a-As2Se3, one CH4 molecule, at one cell's bottleneck, centred 2.43 Å from the nearest atom of the undisturbed glass, closest contact H to Se 2.44 Å by r2SCAN+rVV10 (remark: not checked against measurements; a learned potential made the glass; a lower path may be missing) => bottleneck energy of the easiest permeation path through the glass, relative to the permeant in vacuum 0.78 eV, E_a for diffusion (highest transition state on the easiest route through the glass vs. the most stable site) 0.97 eV, ΔE_ZPE for the barrier to permeation 0.07 eV
beta-Si3N4 [P63/m], C on N's site next to C on N's site, in its lowest form at each charge by HSE06 (remark: not checked against measurements) => defect relaxation volume for q = 0 4.1 Å³, strain derivative of the formation energy in charge state 0 under tensile biaxial strain in the (001) plane -307 meV/%, strain derivative of the defect formation energy under uniaxial tension along [100], charge state 0 -88 meV/%
adsorbate-free β-phase Ga2O3(010), ordered monolayer of the sulfonic acid C4H10O3S (R-SO3H → RSO3* + H*, R = butyl, H* on a surface anion), 4.37 molecules per nm², 3 per cell by r2SCAN+rVV10 on rev-vdW-DF2 geometries (remark: this kind of calculation missed its lab check; such changes were mostly too negative) => ΔΦ (vacuum level shift, no band bending) -1.11 eV
reaction MoCp2Cl2* → Mo(cyclo[CCHCHCHCH])CpCl2* + H* on Mo(110) precovered with 9.1 NH per nm², 1.75 nm² cell by harmonic transition-state theory on RPBE//rev-vdW-DF2 (remark: the layer rearranges into a higher form than its reference, and a lower one may exist; an adsorbed state may be short-lived; the layer has a lower arrangement that the search missed; the barrier may be too low, as DFT didn't follow the whole path; may be too fast, as any rise to the separated fragments isn't counted; the reactant is unbound in this method, so this means little) => log10(k_1/s⁻¹), forward step, T = 200 °C -4.0, log10(k_1/s⁻¹), forward step, T = 300 °C -1.3, log10(k_1/s⁻¹), forward step, T = 400 °C 0.6
H-terminated Ge(111) (one H per top Ge) with 14.4 O per nm² adsorbed, 1.25 nm² cell by HSE06//r2SCAN+rVV10 (remark: a rebuilt layer, which a real surface needn't reach; r2SCAN+rVV10 missed its lab check on level shifts) => valence-band maximum (VBM) of the upper half-slab on the absolute vacuum scale -6.39 eV, CBM of the slab's upper half vs. vacuum -4.37 eV
pristine monoclinic HfO2(-111), surface O atom (bonded to 3 Hf, and to O of the adsorbate; 0.7 Å below the adsorbate-free surface's top heavy atom) beside adsorbed atomic O, coverage 0.76 per nm² by r2SCAN+rVV10 => shortest O–Hf bond length 2.23 Å, maximum O–Hf bond length 2.29 Å, O–O(adsorbate) bond length 1.49 Å
silanol-terminated SiO2(101) in the α-cristobalite structure, α_OH = 4.9 OH/nm² (single silanols only), reaction O-Ga(NMe2)2* + H → O-Ga(NMe2)(NMeCH2)* + H2 (hydrogen abstraction by a radical; following O-H* + Ga(NMe2)3 → O-Ga(NMe2)2* + HNMe2; the grafted Ga is bonded to one O and one OH of the surface), 1.63 nm² cell by HSE06-D3(BJ)//r2SCAN+rVV10 (remark: not checked against measurements) => adsorption energy prior to reaction, negative for binding 0.05 eV, energy of the separated products relative to the separated reactants -0.53 eV, ΔE_rxn from the separated reactants to the separated products, at the most favourable site found -0.64 eV, reaction energy excluding product desorption (separated reactants to adsorbed products) -0.46 eV
hydroxyl-terminated monoclinic-phase ZrO2(001) carrying 7.5 bridging OH groups per nm², after 0.9 OH groups per nm² were each replaced by one Br, 1.07 nm² cell by r2SCAN+rVV10 (remark: from a provisional projection) => initial mean ICOHP of intact Zr–O backbonds, surface Zr later bonded to 1 added Br -4.35 eV, bond-averaged ICOHP for intact back bonds from surface Zr with 1 added Br to neighboring O, after modification -4.48 eV
Si(100)-(2×1) with the dangling bond of each dimer atom saturated by H, band of the Hf-N stretch of N bonded to two C and Hf (mixed with the rock of CH3 bonded to C; skeletal bend at N bonded to two C and Hf; one mode per cell) at the reacting site after the step Si-H* + Hf(NEt2)4 → Si-Hf(NEt2)3* + HNEt2, 1.2 nm² cell by PBEsol (remark: the product may have lower forms) => bond length averaged over the stretching bonds 2.008 Å
amorphous In-Ga oxide (In:Ga = 1:2), O atom (bonded to 4 In; 3.28 Å from the defect) at an O vacancy (charge 0; the missing O was bonded to 2 In and 2 Ga; nearest metals Ga at 1.5 Å, In at 1.8 Å, In at 2.2 Å, Ga at 2.5 Å and Ga at 3.7 Å) by r²SCAN (remark: such values missed their lab check; a learned potential made the glass) => C_Q(¹⁷O) -3.08 MHz, EFG asymmetry parameter η 0.45
second saddle point on the path by which water cleaves the Ge–Si bond of the SiGe model compound GeH2(SiH3)-SiH3 in aqueous solution, 4 further explicit waters, in pure water, direct path with no adduct; at this point: Ge-O breaks and H transfer by B3LYP-D4/C-PCM => Ge–Si(leaving group) distance 4.146 Å, imaginary frequency magnitude 272 cm^-1
cubic gallium(III) arsenide (GaAs) [No. 216], (111) surface, 19.6 Å slab, with a stepped cut in a cell of 8.02 × 8.02 Å at 60°, on one of the slab's two faces, for the Ga atom 1.70 Å below the outermost atom by r²SCAN (remark: may depend on the slab's thickness) => net Bader charge 0.76 e, d_min(Ga-As) 2.482 Å
hafnium zirconate (HfZrO4) [No. 7], Fe-for-Hf substitution (Fe_{Hf}), net spin 6 μB at charge 0 and 5 μB at charge -1 by HSE06 (remark: the same atoms are lower as another defect; the spin is unsure) => charge-state transition level (0/-) referenced to the VBM 0.86 eV, charge-state transition level (0/-) under the CBM 4.76 eV
As vacancy near the interface of Al0.25Ga0.75As strained in-plane to the GaAs(001) lattice, 5.0 Å into the Al0.25Ga0.75As from interface 1, at a site bonded to 1 Al + 3 Ga by TASK (remark: one site in one model; the same calculation in HSE06 missed its lab check) => defect effective U parameter centered on charge state +2 -0.42 eV
hydroxylated cubic bixbyite Y2O3(111) (3.1 bridging OH/nm²), S atom (in CH3O3S; bonded to 3 O and C) of the adsorbed product of the step OH* + MeSO3H → O3SMe* + H2O, coverage 0.52 per nm² by PBEsol ΔSCF on r2SCAN+rVV10 geometries (remark: not checked against measurements; the product may have lower forms) => ΔE_B(S 2p3/2) relative to gas-phase MeSO3H (S bound to 3 O and C) -1.72 eV
the reaction C2H5* → C2H4* + H* on Al/Cu-terminated θ-CuAl2(101) by rev-vdW-DF2 (remark: not checked against measurements) => reaction energy at infinite separation of the adsorbed species 0.65 eV
a-HfSiO4, reaction Si-O + NH3 → Si-NH2 + H-O of one molecule with one Si-O bond, at one 1.62 Å bond picked as typical, with the attacked Si bonded to 4 O, and the leaving O to 2 Si at an angle of 133° to the bond by r2SCAN+rVV10 (remark: barely checked against measurements; a learned potential made the glass; other bonds change too; probably about 0.2 eV too low, to judge by coupled cluster on molecules; the search is unsure in glasses with a metal; includes the molecule's move from another atom, where it may react more easily; a higher saddle may lie on the way; the search may have missed a lower form) => transition-state energy above the molecule's lowest state beside the bond 1.54 eV
self-supporting (110) sphalerite-type GaN film (F-43m) containing 10 cation layers, indexed on a 4.5 × 4.5 × 4.5 Å cell, 2×2 cell, with 3 H2O taken up on each face per 57 Å² cell by one-shot HSE06 on r2SCAN+rVV10 orbitals and geometries (remark: the same calculation in r2SCAN+rVV10 missed its lab check) => surface energy per unit area (mean of both faces, relative to the crystal and free H2O at 0 K) 0.03 J m⁻², total-energy change on adsorption per H2O added to the pristine slab (negative if stabilizing) -2.268 eV
rhombohedral BaTiO3 [R3m], Mn on Ba's site by HSE06 (remark: less sure for a partly filled d or f shell; the host's gap is unsure; this method missed its lab check) => charge-state transition level (+/0) referenced to the VBM 2.44 eV, charge-state transition level (+/0) under the CBM 1.72 eV, charge-state transition level (0/-) referenced to the VBM 3.71 eV, charge-state transition level (0/-) under the CBM 0.45 eV
polar o-Hf0.5Zr0.5O2 co-doped on the cation sublattice with La (12.5%) and W (6.25%), stress-free, one quasi-random Hf13Zr13La4W2O64 cell, uniform polarization reversal with oxygen crossing the cation planes, through Pbcm by HSE06 on r2SCAN+rVV10 geometries => theoretical band gap E_g (at the transition state) 3.54 eV
amorphous Ga-Zn-O with Ga:Zn = 2:1, O atom (bonded to 2 Ga and 1 Zn; 3.83 Å from the defect) at interstitial H (charge +1; as a hydroxyl; nearest metals Zn at 2.4 Å, Zn at 2.5 Å, Ga at 2.6 Å, Zn at 2.7 Å and Ga at 3.0 Å) by r²SCAN (remark: such values missed their lab check; a learned potential made the glass; includes a lasting rearrangement of the glass) => C_Q(¹⁷O) 4.92 MHz, EFG asymmetry parameter η 0.63
(2×2)-O_fcc/Ir(111) at θ_O = 0.25, surface Ir atom (bonded to O and 9 Ir, and to O of the adsorbate; 1.1 Å below the adsorbate-free surface's top heavy atom; one of 2 alike) beside intact adsorbed HCHO, coverage 0.98 per nm² by RPBE ΔSCF on r2SCAN+rVV10 geometries (remark: at best metastable, as a reacted form is lower) => Ir 4f7/2 BE (vs. E_F, one-point calibration to experiment) 61.03 eV, Ir 4f7/2 CLS relative to the substrate component 0.22 eV
(2×2)-O/Ru(0001) (0.25 ML, hcp hollow), surface Ru atom (bonded to 9 Ru, and to Cl of the adsorbate; 1.2 Å below the adsorbate-free surface's top heavy atom; one of 2 alike) beside intact adsorbed WCl5, coverage 0.99 per nm² by r2SCAN+rVV10 => shortest Ru–Ru bond length 2.59 Å, longest Ru–Ru bond 2.73 Å, Ru–Cl bond length to the adsorbate 2.46 Å
pristine rutile TiO2(110), adsorbed product of the step H2 → H* + H* (H2 dissociates at a bond to H), coverage 0.87 per nm² by r2SCAN on r2SCAN+rVV10 geometries (remark: the product may have lower forms) => adsorption-induced vacuum level shift ΔE_vac (relative to the surface without adsorbate) -0.15 eV